Computed values

| Compound | Space group | Case | Functional | Remark | Result |
|---|---|---|---|---|---|
| a shorted capacitor of polar (Pca21) Hf0.5Zr0.5O2 (001) between O-ended RuO2(100) electrodes | - | 8 cation planes thick, ordered alloy, rutile RuO2 strained to fit the film, abrupt single-domain model, polarization counted from cubic fluorite, with 1/2 O removed for each outermost cation at its top interface, polarized toward the top interface, polarity named as it started, at the interface that the polarization points toward | r2SCAN+rVV10 | not checked against measurements; the film didn't stay uniform, so its phase and any polarization are only the starting ones; the relaxation didn't fully converge; an electrode reconstructed; the film reconstructed here | areal density of contacts from the film's Hf to the electrode's O 7.6 per nm²; shortest length of contacts from the film's Hf to the electrode's O 2.11 Å; mean length of contacts from the film's Hf to the electrode's O 2.17 Å; areal density of contacts from the film's Zr to the electrode's Ru 10.1 per nm²; shortest length of contacts from the film's Zr to the electrode's Ru 2.70 Å; mean length of contacts from the film's Zr to the electrode's Ru 3.42 Å |
| ZB GaN containing 2.08% lithium and 4.17% silicon (cation basis) | - | zero external stress, random alloy modelled by one Ga45Si2LiN48 SQS | r2SCAN+rVV10 | - | volume per cation site 22.42 Å³ |
| amorphous InGaZnO4 surface model (OH coverage = 6.9 nm⁻²) | - | band of the bend of CH bonded to two C and O (mixed with the umbrella of CH3 bonded to C; 2 modes per cell) at the reacting site after the step O-AlMe(OiPr)* + H2O → O-Al(OH)(OiPr)* + CH4 (earlier: AlMe2(OiPr) monomer binds at O-H and loses Me as CH4), supercell cross-section 1.2 nm² | GGA-PBEsol | not checked against measurements; one small patch, and a learned potential made the glass; the product may have lower forms; rough, from few k-points | infrared intensity (per cell, summed over both in-plane directions) 4.5 km/mol |
| bare iridium (111) substrate | - | band of the symmetric C-H stretch of CH3 bonded to C (one mode per cell) at the reacting site before the step Et* + H* → C2H6 (earlier: C2H6 dissociates at a bond to H), supercell cross-section 1.0 nm² | r2SCAN+rVV10 | - | mean length of the stretching bonds 1.099 Å; Cartesian force constant between the bond's two atoms (along the bond) 28.1 eV/Å² |
| rhombohedral BaTiO3 | - | substitutional W impurity at the Ti site | DD-RSH-CAM | - | distance from the W atom to its nearest neighbour, O (charge +2) 1.86 Å; displacement of the W atom from the lattice site (charge +2) 0.17 Å; distance from the W atom to its nearest neighbour, O (charge +1) 1.86 Å; displacement of the W atom from the lattice site (charge +1) 0.16 Å |
| O vacancy with added N near the interface of amorphous Al2O3 on ZnO(11-20) | - | ZnO side of interface 1, d = 0.5 Å | HSE | one site in one model; this method missed its lab check | isotropic N-14 hyperfine coupling of the atom with the most spin (charge state 0) 20.0 MHz |
| a-InGaZnO (In:Ga:Zn = 2:3:1) | - | Ga atom (bonded to 5 O; 3.93 Å from the defect) (the higher in coupling of 2 such) at an O vacancy holding one H (charge +1; as H on metal; the missing O was bonded to 2 Ga and 1 Zn; nearest metals Ga at 1.7 Å, Ga at 1.7 Å, Zn at 2.6 Å, Ga at 3.5 Å and Zn at 3.5 Å) | LAK on r2SCAN geometries | such values missed their lab check; a learned potential made the glass; includes a lasting rearrangement of the glass | quadrupole coupling C_Q of ⁷¹Ga -7.6 MHz |
| the reaction Rh(C2H4)2(acac)* → Rh(C2H4)(acac)* + C2H4* on Rh(111) precovered with 7.6 CO per nm² | - | 1.57 nm² cell, acac: acetylacetonate | optB88-vdW//rev-vdW-DF2 | the same calculation in rev-vdW-DF2 missed its lab check on clean surfaces' barriers; the barrier may be far too high, as the path may not begin at the reactant's lowest pose; a lower path may have been missed; any barrier to entering the layer is left out; no saddle was found on the path | energy of the proposed path's top relative to the gas-phase reactant -1.21 eV |
| CH3CH(ads) → CH2CH(ads) + H(ads) on Ti5Si3(0001) with mixed Si/Ti termination | - | - | r2SCAN+rVV10//rev-vdW-DF2 | not checked against measurements; run without spin, with rev-vdW-DF2's change with spin added; the program warned about an electronic state | reaction energy (each species adsorbed separately) -1.13 eV |
| reaction of the OH⁻ anion with Si(GeH3)(SiH3)(OH)–GeH3 (model compound for SiGe) that cleaves the Si–Ge linkage in water | - | associative pathway, 3 additional explicit waters, etchant concentration 1 mol/L | ωB97M-V/C-PCM//B3LYP-D4 | this method missed its lab check; ωB97M-V's barriers for Ge and SiGe are far above those from measured etch rates | Gibbs energy barrier at 25 °C (largest rise from the reactants or any minimum reached first) 48.8 kJ/mol; log10 of the Eyring rate per bond in s⁻¹ (25 °C, 1 mol/L of etchant) 4.2 |
| 4H-SiC | P63mc, #186 | F–Ti defect pair (F_{C}–Ti_{Si}), 4H polytype, charge 0, spin 1/2, on the hexagonal site of Si and the quasi-cubic site of C, about Cs symmetry, nucleus: Si with 4 C at 1.87 to 1.90 Å, 3.25 Å from the atom with the most spin, mean of 2 alike | r2SCAN on HSE06 geometries | - | net spin on the atom (in its Voronoi cell) 0.002 electrons |
| α-cristobalite SiO2(101) slab with 4.9 single Si–OH groups per square nanometer of surface | - | reaction O-SiH2(NHtBu)* + MeOH → O-SiH2(OMe)* + tBuNH2 (co-reactant's ligand exchange; following O-H* + SiH2(NHtBu)2 → O-SiH2(NHtBu)* + tBuNH2; the grafted Si is bonded to one O of the surface), slab area 1.63 nm² per cell | HSE06-D3(BJ)//r2SCAN+rVV10 | not checked against measurements; the by-product is still bonded | reaction energy (from the separated reactants to the adsorbed products, before desorption) -0.30 eV; desorption energy of the gaseous product 0.24 eV |
| dissociation of adsorbed CH3CHNH into adsorbed CH3CNH and H on Pt(111) | - | - | r2SCAN+rVV10//rev-vdW-DF2 | the same calculation in rev-vdW-DF2 missed its lab check | activation barrier from the adsorbed reactant 0.76 eV; energy of the transition state relative to the gas-phase reactant -1.09 eV |
| monoclinic HfO2 | P21/c, #14 | Nb–N defect pair (Nb_{Hf}–N_{i}), charge -1, spin 1/2, about C1 symmetry, nucleus: Nb with 7 O at 2.00 to 2.33 Å and 1 N at 2.10 Å, part of the defect and with the most spin | PBEsol on HSE06 geometries | transition-metal guests' couplings missed their lab check; this charge is never the stable one; much of the isotropic part may be the PAW potential's error; the PAW potential put a test molecule's isotropic part far off; the orbital term is left out, and may be large | isotropic ⁹³Nb hyperfine coupling a -147 MHz |
| hydroxylated h-La2O3(0001) (10.0 OH nm⁻²) | - | band of the O-H stretch of weakly hydrogen-bonded OH bonded to Hf and two La (one mode per cell) at the reacting site after the step O-H* + HfCl4 → O-HfCl3* + HCl, supercell cross-section 1.2 nm² | GGA-PBEsol | not checked against measurements; one of several forms of this termination; the product may have lower forms | infrared intensity (per cell, field normal to the surface) 17 km/mol |
| cubic C | Fd-3m, #227 | B–S defect pair (B_{C}–S_{C}), ground-state structure at each charge state q | HSE | - | relaxation volume (charge -1, Fermi level at the valence band top) 10.1 Å³; relaxation volume (charge -1, Fermi level at the conduction band bottom) 9.2 Å³; slope of the formation energy with tensile biaxial strain in the (001) plane (charge -1, Fermi level at the valence band top, minimum over orientations) -822 meV/%; slope of the formation energy with tensile biaxial strain in the (001) plane (charge -1, Fermi level at the valence band top, maximum over orientations) -371 meV/%; slope of the formation energy with tensile strain under uniaxial stress along [110] (charge -1, Fermi level at the valence band top, minimum over orientations) -662 meV/%; slope of the formation energy with tensile strain under uniaxial stress along [110] (charge -1, Fermi level at the valence band top, maximum over orientations) -152 meV/% |
| a-GaZnO (Ga:Zn = 1:2) | - | O atom (bonded to 2 Ga and 1 Zn; 3.28 Å from the defect) at interstitial H (charge -1; as H on metal; nearest metals Zn at 1.6 Å, Zn at 2.0 Å, Zn at 2.7 Å, Zn at 2.9 Å and Zn at 3.0 Å) | r²SCAN | not checked against measurements; a learned potential made the glass; usually not the lowest form at this charge; includes a lasting rearrangement of the glass; without the cell's charged background, about 0.2 eV higher per unit of positive charge; with the core hole its sign may differ | initial-state O 1s binding-energy shift (relative to its element's mean in the defect-free film) 0.32 eV; initial-state O 1s binding-energy shift (relative to the same atom without the defect) 0.29 eV |
| bond-breaking step CH3CH2I* → CH2CH2I* + hydrogen adatom on ruthenium (0001) with a preadsorbed CH2CHCHCH2 density of 2.0 nm⁻² | - | cell cross-section 1.02 nm^2 | r2SCAN+rVV10//rev-vdW-DF2 | the same calculation in rev-vdW-DF2 missed its lab check on clean surfaces' barriers; the saddle is mainly another motion than the bond's breaking; the clean surface's value is doubtful; further bonds break past the saddle; the top lies below the separated reactants or products | energy of the transition state less that on the clean surface, both relative to the gas 0.28 eV |
| gaseous GeH(vinyl) | - | name: hydrido(vinyl)germanium | G0W0@ωB97X-D3(BJ)//ωB97X-D3(BJ) | - | binding energy of occupied level 1 (counted from the highest, with levels of like energy grouped) 8.9 eV; binding energy of occupied level 2 (counted from the highest, with levels of like energy grouped) 10.7 eV; binding energy of occupied level 3 (counted from the highest, with levels of like energy grouped) 10.9 eV; binding energy of occupied level 4 (counted from the highest, with levels of like energy grouped) 14.0 eV; binding energy of occupied level 5 (counted from the highest, with levels of like energy grouped) 15.6 eV; binding energy of occupied level 6 (counted from the highest, with levels of like energy grouped) 16.9 eV |
| Nb | Im-3m | Zn on Nb's site | RPBE on r2SCAN geometries | not checked against measurements | solution energy (against bulk Zn) 0.05 eV |
| c-BN | - | substitutional Ti impurity at the B site, charge -1, spin 1, about Td symmetry, nucleus: B with 4 N at 1.53 to 1.57 Å, 5.13 Å from the atom with the most spin, mean of 12 alike | HSE | - | quadrupole coupling eQVzz/h of ¹¹B -0.26 MHz; field-gradient asymmetry η 0.58; net spin on the atom (in its Voronoi cell) 0.001 electrons |
| MgO | - | N–Ti defect pair (N_{O}–Ti_{Mg}), charge +2, spin 1/2, about C2v symmetry, nucleus: O with 1 Ti at 1.98 Å and 5 Mg at 2.14 to 2.28 Å, 2.81 Å from the atom with the most spin, mean of 4 alike | HSE | - | principal ¹⁷O hyperfine value (smallest in size) 0.84 MHz; principal ¹⁷O hyperfine value (middle in size) 1.01 MHz; principal ¹⁷O hyperfine value (largest in size) -10.1 MHz; core-polarization part of the isotropic ¹⁷O hyperfine coupling 2.80 MHz |
| third intermediate in the aqueous cleavage of the Si-Sb bond of SiF3-SbH2 (a cluster model of antimony-doped silicon) by F⁻ | - | 3 further explicit waters, etchant at 1 mol/L, associative path; at this point: with the bond broken and a new group on the center | ωB97M-V/SMD//B3LYP-D4 | - | intrinsic atomic orbital charge on the central Si 2.09 e; intrinsic atomic orbital charge on the leaving Sb -0.55 e; Si-O Wiberg bond order (new bond) 0.59 |
| clean RuAl(110) surface with an adsorbed Ag_2 cluster | - | no chemical reaction with the support | RPBE | the same calculation in r2SCAN+rVV10 missed its lab check | energy of the heaped or upright form less the flat-lying form 1.30 eV |
| Fe on Ga's site with added H near the interface of Si3N4 on the polar faces of GaN | - | in the GaN, 3.2 Å away from interface 1 with Si3N4, gallium face (0001) | HSE | one site in one model; not checked against measurements | binding energy (positive if bound) relative to interstitial H 4.9 Å into the GaN (Fermi level at the VBM of GaN) -0.08 eV |
| β-Si3N4 | P63/m, #176 | P–Ti defect pair (P_{Si}–Ti_{Si}), charge 0, spin 1/2, about C1 symmetry, nucleus: P with 4 N at 1.58 to 1.67 Å, part of the defect, 3.01 Å from the atom with the most spin | HSE | the isotropic part lacks core polarization | principal ³¹P hyperfine value (smallest in size) 104 MHz; principal ³¹P hyperfine value (middle in size) 105 MHz; principal ³¹P hyperfine value (largest in size) 120 MHz |
| a-GaZnO (Ga:Zn = 2:1) | - | Ga atom (with a share of the trapped electrons; neighbours O at 1.90, 1.95 and 1.95 Å; nearest metal Ga at 2.50 Å; 1.09 Å from the defect) at an O vacancy with one H 3.0 Å away (charge -1; as H on metal; the missing O was bonded to 2 Ga and 2 Zn; the metals nearest to the vacant site are Ga at 1.1 Å, Ga at 1.7 Å, Zn at 2.5 Å, Ga at 3.2 Å and Zn at 3.4 Å) | HSE06 on r2SCAN geometries | such values missed their lab check; a learned potential made the glass; metals trap two of the electrons; includes a lasting rearrangement of the glass | quadrupole coupling C_Q of ⁷¹Ga -27.0 MHz; field-gradient asymmetry η 0.61 |
| (111)-oriented aluminum with 3.6 × 10¹⁴ bromine atoms/cm² added to its bare surface | - | recoil ejection of AlBr from the surface, outward normal recoil on the AlBr moiety as a whole, bridging ligands shared with neighbours included, surface coordination 9 Al-Al/1 Br-Al, Al 2.66 Å down from the highest atom, 0.83 nm² surface cell, 0 K, 3.212 eV, one trajectory | r2SCAN molecular dynamics | - | kinetic energy of the AlBr along the normal (at 260.97 fs) 0.14 eV; kinetic energy of the AlBr along the normal (at 373.94 fs) 0.10 eV |
| the gas-phase protolysis MoCl2I3 + HI → MoClI4 + HCl | - | - | r2SCAN-D4//ωB97X-D3(BJ) | the same calculation in ωB97M-V missed its lab check on activation energies | activation enthalpy at 298 K (from separated reactants, doublet path) 18.4 kJ/mol |
| HfZrO4 | P21, #4 | substitutional K impurity at the Zr site, chemically ordered alloy | r2SCAN with HSE06 band edges | a further charge may be stable | highest stable charge 1 e; lowest stable charge -3 e |
| 3C-SiC:Se (F-43m, [Se] = 3.0×10²¹ cm⁻³, 6.25% of C sites) | - | periodically doped with neutral impurities, r2SCAN cell parameters from before doping, excluding SOC | HSE06 on r2SCAN geometries | this method missed its lab check | calculated change in the band gap on doping (between the host-like band edges) -0.313 eV |
| hafnon (HfSiO4) | - | Ta at an interstitial site, ground-state configuration along the migration path | GGA-PBEsol | a rival form or path lies close; the supercell may bias an open shell's anisotropy; not checked against measurements | lowest principal value of the elastic dipole (positive if it expands the crystal) (charge +2, Fermi level at the valence band top) 12.0 eV; middle principal value of the elastic dipole (positive if it expands the crystal) (charge +2, Fermi level at the valence band top) 14.0 eV; highest principal value of the elastic dipole (positive if it expands the crystal) (charge +2, Fermi level at the valence band top) 31.0 eV |